amorphous Ga-Zn oxide (Ga:Zn = 1:1), Zn atom (bonded to 5 O; 2.49 Å from the defect) at interstitial H (charge -1; as a hydroxyl; nearest metals Ga at 2.4 Å, Zn at 2.5 Å, Zn at 2.5 Å, Ga at 2.8 Å and Ga at 3.0 Å) | HSE06 on r2SCAN geometries (remark: such values missed their lab check; a learned potential made the glass; metals trap two of the electrons; the sign means little, as η is near 1) | ⁶⁷Zn quadrupole coupling C_Q (eQV_zz/h): 13.9 MHz
non-crystalline Ga-Zn oxide of metal composition Ga:Zn = 1:5, Zn atom (bonded to 4 O; 3.85 Å from the defect) (the lower in coupling of 2 such) at an O vacancy (charge 0; the missing O was bonded to 4 Zn; nearest metals Zn at 1.3 Å, Zn at 1.7 Å, Zn at 1.8 Å, Zn at 2.9 Å and Zn at 3.5 Å) | r2SCAN (remark: such values missed their lab check; a learned potential made the glass) | ⁶⁷Zn quadrupole coupling C_Q (eQV_zz/h): 19.2 MHz | electric field gradient asymmetry parameter: 0.88
amorphous In-Zn oxide (In:Zn = 1:2), Zn atom (bonded to 4 O; to 5 O without the defect; 2.35 Å from the defect) at interstitial H (charge +1; as a hydroxyl; nearest metals Zn at 2.3 Å, In at 2.5 Å, In at 2.6 Å, In at 2.8 Å and In at 2.9 Å) | r2SCAN (remark: such values missed their lab check; a learned potential made the glass) | ⁶⁷Zn quadrupole coupling C_Q (eQV_zz/h): 18.8 MHz | electric field gradient asymmetry parameter: 0.09
non-crystalline In-Zn oxide of metal composition In:Zn = 1:5, Zn atom (bonded to 5 O at 1.95 to 2.49 Å), non-defective cell, melt-quench realization 6 | HSE06 on r2SCAN geometries (remark: such values missed their lab check; a learned potential made the glass; the sign means little, as η is near 1) | ⁶⁷Zn quadrupole coupling C_Q (eQV_zz/h): 17.1 MHz